Computed values

tetragonal rutile tin dioxide, substitutional Al on the Sn site, charge +1, spin 1, about C1 symmetry, nucleus: Sn with 6 O at 2.02 to 2.24 Å, 2.24 Å from the atom with the most spin
functional: PBEsol on HSE06 geometries
remark: not a gapped ground state in this method; the isotropic part lacks core polarization
isotropic component of the tin-119 hyperfine tensor: 69.8 MHz
axial component b of the tin-119 hyperfine tensor (A∥ = A<sub>iso</sub> + 2b): 2.15 MHz